Simulation summary

Task: estimate the r2SCAN result for ScPtP (space group Pnma, orthorhombic).
Answer: mean absorption cross section per unit volume of a small sphere in water at wavelengths from 400 to 700 nm 10.0 μm² per μm³

Task: estimate the PBEsol result for Sc4Zn (space group C2/m) (wavelength: 633, thickness: 10).
Answer: mean absorption cross section per unit volume of a small sphere in water at wavelengths from 400 to 700 nm 19.8 μm² per μm³, mean absorption cross section per unit volume of a small sphere in water at wavelengths from 700 to 1350 nm 5.8 μm² per μm³ and mean interband contribution to Im ε between 800 and 2500 nm 36.5

Q: What does r2SCAN give for Nb2MnB2 (space group P4/mbm, tetragonal)?
A: The mean absorption cross section per unit volume of a small sphere in water at wavelengths from 400 to 700 nm is 11.5 μm² per μm³.

Q: What does r2SCAN give for Ca3Zn4Ge4 (space group Immm, orthorhombic) (wavelength: 920, thickness: 10)?
A: The mean absorption cross section per unit volume of a small sphere in water at wavelengths from 400 to 700 nm is 8.5 μm² per μm³, the mean absorption cross section per unit volume of a small sphere in water at wavelengths from 700 to 1350 nm is 3.3 μm² per μm³ and the mean interband contribution to Im ε between 800 and 2500 nm is 15.5.

Task: estimate the r2SCAN result for Li3Ni4CoO8 (space group C2/m, monoclinic).
Answer: mean absorption cross section per unit volume of a small sphere in water at wavelengths from 400 to 700 nm 6.4 μm² per μm³

Task: estimate the r2SCAN result for antiperovskite Mn3RhN (space group Pm-3m).
Answer: mean absorption cross section per unit volume of a small sphere in water at wavelengths from 400 to 700 nm 13.7 μm² per μm³

Task: estimate the r2SCAN result for CaIn2Bi2 (space group P6_3/mmc, hexagonal).
Answer: mean absorption cross section per unit volume of a small sphere in water at wavelengths from 400 to 700 nm 8.5 μm² per μm³

Task: estimate the PBEsol result for Ag7Sn (space group P-6m2, hexagonal) (wavelength: 633, thickness: 10).
Answer: mean absorption cross section per unit volume of a small sphere in water at wavelengths from 400 to 700 nm 22.4 μm² per μm³, mean absorption cross section per unit volume of a small sphere in water at wavelengths from 700 to 1350 nm 2.1 μm² per μm³ and mean interband contribution to Im ε between 800 and 2500 nm 57.9

Task: estimate the PBEsol result for La5Sn2Bi2 (space group Cmce, orthorhombic) (wavelength: 633, thickness: 10).
Answer: mean absorption cross section per unit volume of a small sphere in water at wavelengths from 400 to 700 nm 14.1 μm² per μm³, mean absorption cross section per unit volume of a small sphere in water at wavelengths from 700 to 1350 nm 5.9 μm² per μm³ and mean interband contribution to Im ε between 800 and 2500 nm 19.8

Task: estimate the PBEsol result for Sr2Rh12Sn7 (space group P-6, hexagonal) (wavelength: 633, thickness: 10).
Answer: mean absorption cross section per unit volume of a small sphere in water at wavelengths from 400 to 700 nm 19.8 μm² per μm³, mean absorption cross section per unit volume of a small sphere in water at wavelengths from 700 to 1350 nm 4.7 μm² per μm³ and mean interband contribution to Im ε between 800 and 2500 nm 48.9

Task: estimate the r2SCAN result for NbMn2 (space group P63/mmc).
Answer: mean absorption cross section per unit volume of a small sphere in water at wavelengths from 400 to 700 nm 11.0 μm² per μm³

Q: What does r2SCAN+rVV10 give for BiInS2 (space group P21/m)?
A: The mean absorption cross section per unit volume of a small sphere in water at wavelengths from 400 to 700 nm is 7.2 μm² per μm³.

Task: estimate the r2SCAN+rVV10 result for Cu2ZnSnTe3S (space group Cm, monoclinic).
Answer: mean absorption cross section per unit volume of a small sphere in water at wavelengths from 400 to 700 nm 7.2 μm² per μm³

Q: What does PBEsol give for Ti2NbSn (space group Cmcm, orthorhombic) (wavelength: 633, thickness: 10)?
A: The mean absorption cross section per unit volume of a small sphere in water at wavelengths from 400 to 700 nm is 11.8 μm² per μm³, the mean absorption cross section per unit volume of a small sphere in water at wavelengths from 700 to 1350 nm is 4.5 μm² per μm³ and the mean interband contribution to Im ε between 800 and 2500 nm is 41.6.

Q: What does PBEsol give for W2C (space group P-31m, trigonal) (wavelength: 633, thickness: 10)?
A: The mean absorption cross section per unit volume of a small sphere in water at wavelengths from 400 to 700 nm is 11.8 μm² per μm³, the mean absorption cross section per unit volume of a small sphere in water at wavelengths from 700 to 1350 nm is 5.0 μm² per μm³ and the mean interband contribution to Im ε between 800 and 2500 nm is 48.6.